Simulation summary

SbTeSe3 (P21/m) was studied in HSE06, intrinsic part, bands filled at 300 K, where its spin Hall conductivity (HSE06) equals -8 ħ/e S/cm and its HSE06 intrinsic SHC for a spin current polarized along its flow direction equals 133 ħ/e S/cm.
orthorhombic YPdGe₂ (Immm, No. 71) was studied in r²SCAN, where its magnetization M equals 0.00 Bohr magnetons per atom.
Within rev-vdW-DF2, Sb4PTe7 (P-3m1) is found to have a formation energy per atom of -0.02 eV atom⁻¹.
orthorhombic IrPdB (Fdd2, No. 43) was studied in r²SCAN with spin-orbit coupling, where its Fermi-surface-averaged spin splitting in r²SCAN equals 78 meV.
Within r²SCAN+rVV10, orthorhombic Sc₃P (Pnma, No. 62) is found to have a B0 of 80 GPa.
Within r²SCAN, monoclinic In₂AlN₃ (Cm, No. 8) is found to have a V/N of 13.7 A^3/atom.
Within r²SCAN, the (112) surface of Ba4In2O (I41/amd) is found to have an E_vac − EF of 2.10 eV.
Within r²SCAN+rVV10, monoclinic Cu₂SiTe₃ (Cc, No. 9) is found to have a V/N of 25.7 A^3/atom.
rhombohedral Ba₄TiO₆ (R-3c, No. 167) was studied in r²SCAN, where its B0 equals 84 GPa.
A (100) slab of orthorhombic Cu₂CdSiTe₂S₂ (Fmm2, No. 42) was studied in r²SCAN, where its surface energy equals 0.49 J m-2.
Within perturbation theory (r²SCAN), Cd4BeSe5 (I-4) is found to have a high-frequency dielectric constant ε∞ used in the AMSET calculation of 6.4.
Within r²SCAN, the (001) surface of Ca2LaGa4 (Immm) is found to have a surface energy of 0.52 J m-2.